compound	symmetry	case	theory	remark	result
the gas-phase oxidative addition PtCl2(CO) + PH3 → PtH(PH2)Cl2(CO)	-	-	PBE0-D3(BJ)//ωB97X-D3(BJ)	the same calculation in ωB97M-V missed its lab check on activation energies	activation enthalpy ΔH‡ at 298 K for the singlet pathway from isolated reactants -82.2 kJ mol⁻¹
Sb on Si's site with added H near the interface of nitrided SiO2 on the polar faces of 4H-SiC	-	nitrided SiO2/4H-SiC interface 1 (Si face, (0001)), 3.1 Å into the 4H-SiC	HSE06 hybrid DFT	one site in one model; its depth differs with its charge	total spin magnetisation in charge state +1 1 μB; largest Hirshfeld-projected spin on any one atom, an C atom, charge state +1 0.61 μB
beta-trisilicon tetranitride	P6_3/m	point defect Sr_Si, charge state -2, off-site Sr (interstitial–vacancy-like), free-carrier scattering neglected, defect concentration 1×10²⁰ cm⁻³	HSE06 (partly with r2SCAN force constants) + T-matrix and Boltzmann transport	the same calculation in r2SCAN missed its lab check on dopants that give free carriers; the defect's scattering is probably a little low; this method makes the pure crystal's conductivity far too high	mean phonon-defect scattering rate τ⁻¹ at a frequency of 2 THz 3.7 ns⁻¹; mean phonon-defect scattering rate τ⁻¹ at a frequency of 3 THz 86 ns⁻¹; mean phonon-defect scattering rate τ⁻¹ at a frequency of 4 THz 140 ns⁻¹; mean phonon-defect scattering rate τ⁻¹ at a frequency of 6 THz 170 ns⁻¹; mean phonon-defect scattering rate τ⁻¹ at a frequency of 8 THz 240 ns⁻¹; mean phonon-defect scattering rate τ⁻¹ at a frequency of 12 THz 200 ns⁻¹
SnF4(001)	-	reaction SnI2* + F* + HI(g) → SnI3* + HF(g) at a top Sn atom (originally bonded to 6 F), 1.65 nm² cell	rev-vdW-DF2//r2SCAN+rVV10	not checked against measurements; a state may be metastable	ΔE_uptake of the ligand -0.25 eV
reaction Ni(CH2CHCH2)(Cp)* → Ni(cyclo[CCHCHCHCH])(CH2CHCH2)* + H* on Al/Ni-terminated NiAl(110) precovered with 5.3 CH3 per nm²	-	lateral cell area: 0.94 nm²	r2SCAN+rVV10//rev-vdW-DF2	the same calculation in rev-vdW-DF2 missed its lab check on clean surfaces' barriers	transition-state energy relative to the adsorbed reactant 0.93 eV; transition-state energy relative to the gas-phase reactant 0.21 eV; ΔETS relative to the clean surface (gas-phase reference for both) 0.19 eV
HfF4(100)	-	reaction Hf(NH2)* + F* + NH3(g) → Hf(NH2)2* + HF(g) at a top Hf atom (originally bonded to 6 F), A = 1.52 nm² per surface cell	HSE06-D3(BJ)//r2SCAN+rVV10	not checked against measurements	ΔE_uptake of the ligand 0.80 eV
reaction Zn(C2H5)2* → Zn(C2H5)* + C2H5* on Mo(110) precovered with 2.3 (Cp) per nm²	-	lateral cell area: 1.75 nm²	harmonic transition-state theory on rev-vdW-DF2	this method missed its lab check on clean surfaces' barriers; no saddle was found on the path; may be too fast, as any rise to the separated fragments isn't counted	decadic logarithm of the forward rate coefficient in s⁻¹ at 200 °C 12.7; decadic logarithm of the forward rate coefficient in s⁻¹ at 300 °C 12.9; decadic logarithm of the forward rate coefficient in s⁻¹ at 400 °C 13.1; log₁₀ of the reaction probability per gas-surface collision at 300 °C, without blocking by the layer 0.0
rock salt Al0.75Sc0.25N with As on 8.33% of the anion sites	-	zero stress, one Al36Sc12N44As4 special quasirandom structure (SQS)	DFT (PBEsol)	not checked against measurements	cell length a 4.326 Å
diamond(100)-(2×1), with one H on each dimer atom	-	etch step (*C)2(*CH)CH + H2O(g) → (*C)2CH(OH) + *CH2 (H2O breaking the C-C dimer bond), 1.01 nm² cell	r2SCAN+rVV10	charges from the smooth valence density	net charge of the gas-derived atoms from Bader analysis of the adsorbed product state -0.46 e
a-GaZnO (Ga:Zn = 1:5)	-	O atom (bonded to 1 Ga and 2 Zn; 2.79 Å from the defect) at interstitial H (charge -1; as a hydroxyl; nearest metals Ga at 2.4 Å, Zn at 2.4 Å, Zn at 2.8 Å, Zn at 3.0 Å and Zn at 3.1 Å)	r2SCAN meta-GGA	not checked against measurements; a learned potential made the glass; metals trap two of the electrons, and in HSE06 such forms are almost never as stable as charge +1; includes a lasting rearrangement of the glass; without the cell's charged background, about 0.2 eV higher per unit of positive charge; with the core hole its sign may differ	initial-state O 1s core-level binding energy shift relative to the O average in the defect-free film -0.24 eV; initial-state contribution to the O 1s binding energy shift, referenced to the same atom with no defect present 0.01 eV
Ni/TaC(100) (single adatom, bare surface)	-	-	r2SCAN+rVV10	this method missed its lab check on barriers	hopping barrier along the easiest diffusion direction 0.247 eV
one H adatom on the clean monoclinic ZrO2(-111) surface	-	-	transition-state theory on HSE06//r2SCAN+rVV10 with r2SCAN+rVV10's prefactor	the same calculation in r2SCAN+rVV10 missed its lab check on barriers; it may desorb before it hops; the saddle lies beneath the surface	hopping rate per path in the second easiest direction at 25 °C 6.9e-21 s⁻¹; hopping rate per path in the second easiest direction at 100 °C 3.2e-14 s⁻¹; hopping rate per path in the second easiest direction at 250 °C 1.2e-06 s⁻¹; hopping rate per path in the second easiest direction at 400 °C 0.020 s⁻¹
tantalum(III) nitride (TaN)	P-6m2	Sb diffusing by the vacancy mechanism, substitutional on the N site, paired with V_N	r2SCAN meta-GGA	a structure wasn't relaxed in its final electronic state	Bader atomic charge of antimony in the transition-state configuration -0.80 e; m_Sb at the TS 0 μB; saddle-point relaxation volume 23.7 Å³; shortest Sb-Ta interatomic distance at the saddle point 2.43 Å; shortest Sb-N interatomic distance at the saddle point 2.95 Å
gaseous IrFCl2	-	name: dichlorofluoroiridium	G0W0@ωB97X-D3(BJ)//ωB97X-D3(BJ)	not checked against measurements	binding energy of occupied level 7, counted from the highest, with levels of like energy grouped 11.9 eV; binding energy of occupied level 8, counted from the highest, with levels of like energy grouped 12.5 eV; binding energy of occupied level 9, counted from the highest, with levels of like energy grouped 12.9 eV; binding energy of occupied level 10, counted from the highest, with levels of like energy grouped 13.2 eV; binding energy of occupied level 11, counted from the highest, with levels of like energy grouped 13.5 eV; binding energy of occupied level 12, counted from the highest, with levels of like energy grouped 13.9 eV
OH-terminated α-Al2O3(0001) with 15.3 bridging OH nm⁻²	-	band of the symmetric C-H stretch of CH3 bonded to Si (3 modes per cell) at the reacting site before the step O-SiMe3* + AlMe3 → O-AlMe2* + SiMe4 (earlier: SiMe3(NMe2) binds at O-H and loses NMe2 as HNMe2), A_cell = 1.4 nm²	r2SCAN+rVV10	-	mean internuclear distance r of the bonds taking part in the stretch 1.095 Å; longitudinal Cartesian force constant between the bonded atoms 29.8 eV/Å²
lithium- and silicon-codoped wurtzite AlN, with 8.33% and 16.7% of cation sites occupied, respectively	-	zero stress, single Al36Si8Li4N48 SQS, homogeneous polarization switching via the nonpolar h-BN-like phase	DFT-LDA	the same calculation in r2SCAN+rVV10 missed its lab check; real films switch at far lower fields	Ec,int from the path's maximum slope, forward direction 30.7 MV/cm; Ec,int from the path's maximum slope, backward direction 29.9 MV/cm